Within PBE, TaNbP<sub>2</sub> (tantalum niobium phosphide) [Imm2] (ordered Imm2 structure with 17% unlike-atom pairs) is found to have an energy difference ΔE with respect to the Imm2 arrangement having 33% dissimilar-atom pairs of 0.531 meV per atom.